| Formula | Case | Functional | Remark | Result |
|---|---|---|---|---|
| Co(Me-amd)2 adsorbed on Si-terminated CoSi2(111) precovered with 2.0 Me-amd per nm² | 1.49 nm² cell, Me-amd: N,N'-dimethylacetamidinate | rev-vdW-DF2 | the layer rearranges into a higher form than its reference, and a lower one may exist | closest Co(ads)–Si(surf) contact 2.22 Å; shortest Co-Co bond length at the adsorbate/surface interface 2.54 Å; closest N(ads)–Si(surf) contact 1.89 Å; largest C-N bond length inside the adsorbate 1.45 Å; carbon–carbon bond length in the adsorbate 1.51 Å; largest Co-N bond length inside the adsorbate 2.01 Å |
| CoCl2_ad on the CoSi(100) facet terminated by both Co and Si and already bearing N(CH3)2 at a surface density of 3.4 nm⁻² | cell cross-section 1.17 nm^2 | rev-vdW-DF2 | - | closest Co(ads)–Si(surf) contact 2.17 Å; shortest Co-Co bond length at the adsorbate/surface interface 2.54 Å; closest Cl(ads)–Co(surf) contact 2.23 Å; largest Co-Cl bond length inside the adsorbate 2.31 Å |